Cs3Ag4C16Cl7 in Pm | r²SCAN+rVV10 | E_form -0.6 eV/atom